crystal & symmetry & case & theory & adsorption energy of whole NH3 in r2SCAN [eV] \\
\hline
Zn2EuSb2(0001) slab & #164 & - & DFT-r2SCAN & -0.76 \\
L12 Mn3Ge(111) slab & #221 & - & DFT-r2SCAN & -0.72 \\
Ta2AlC MAX phase & P63/mmc & (0001) surface & DFT-r2SCAN & -1.03 \\
AuLa4Ge3(111) slab & #25 & - & DFT-r2SCAN & -0.84 \\
Ta3Al & Cmcm & (001) surface & DFT-r2SCAN & -1.05 \\
In5Au3La2(132) slab & #36 & - & DFT-r2SCAN & -1.04 \\
Er3Sb2Se(010) slab & #71 & - & DFT-r2SCAN & -1.10 \\
CaAg2Bi2 & Cmcm & (010) surface & DFT-r2SCAN & -0.77 \\
PrCu3Ga2 & Cmmm & (001) surface & DFT-r2SCAN & -0.83 \\
La3Ag4Sn4 & Immm & (121) surface & DFT-r2SCAN & -1.01 \\
Sn3Ca7O2(010) slab & #65 & - & DFT-r2SCAN & -0.82 \\
Al2Ta3C(110) slab & #213 & - & DFT-r2SCAN & -1.46 \\
HoCo2Ga3 & Cmcm & (010) surface & DFT-r2SCAN & -1.01 \\
MgCaGe(001) slab & #129 & - & DFT-r2SCAN & -0.75 \\
NiYSi(101) slab & #62 & - & DFT-r2SCAN & -0.97 \\
MgCdSn2As4 & I-4 & (100) surface & DFT-r2SCAN & -1.10 \\
Ni4Y3P4(121) slab & #71 & - & DFT-r2SCAN & -1.04 \\